First-principles data

Crystal; Space group; Case; Functional; Remark; Result
4H-SiC; -; Ag-for-Si substitution, 4H polytype, charge -2, spin 1/2, on the hexagonal site of Si, about C1 symmetry, nucleus: C with 3 Si at 1.81 to 1.83 Å and 1 Ag at 2.14 Å, 3.44 Å from the atom with the most spin; DFT-HSE06; -; "¹³C Fermi contact term a 30.5 MHz; anisotropic ¹³C HFC A_aniso (A∥ = A_iso + 2A_aniso) 22.7 MHz; spin density integrated over the atom's Voronoi cell 0.230 electrons; s-orbital spin population in the atom's PAW sphere 0.008 electrons; p contribution to the site's PAW-sphere spin magnetisation 0.126 electrons"
C; Fd3̄m, No. 227; O on a lattice site next to O on a lattice site, charge +1, spin 1/2, about Cs symmetry, nucleus: C with 4 C at 1.47 to 1.55 Å, 1.47 Å from the atom with the most spin, mean of 2 alike; r²SCAN on HSE06 geometries; in a test radical the isotropic part was over 25% off the all-electron value; "¹³C Fermi contact term a -29.7 MHz; anisotropic ¹³C HFC A_aniso (A∥ = A_iso + 2A_aniso) 1.10 MHz"